DFT results

optB88-vdW on rev-vdW-DF2 geometries gives an ordered monolayer of the sulfonic acid C8H18O3S (R-SO3H → RSO3* + H*, R = octyl, H* on a surface anion) on adsorbate-free β-phase Ga2O3(010) (remark: this kind of calculation missed its lab check) a SAM packing density with the lowest energy per adsorbate (1.46 vs 2.91 vs 4.37) of 1.46 molecules/nm².
PBE0-D3(BJ)/SMD//B3LYP-D4 gives OH⁻-induced splitting of Si(OSiH3)F2-OSiH3 (SiO2 model cluster) at its Si–O bond under aqueous conditions (no additional explicit waters, 1 M etchant, associative pathway) (remark: this method missed its lab check; with so few waters the barrier may be far off) an overall free-energy barrier ΔG‡ (25 °C, largest climb from the reactants or any earlier minimum) of 67.6 kJ/mol and a log10 of the per-bond transition state theory rate in s⁻¹ at 25 °C in 1 M etchant of 1.0.